Calculations on Na3LiBr4 in Pm-3m with HSE06@PBE yield a calculated band gap of 5.4 eV.
Calculations on C1 N2 V3 in Immm, orthorhombic with HSE06 yield a calculated band gap of 0.0 eV.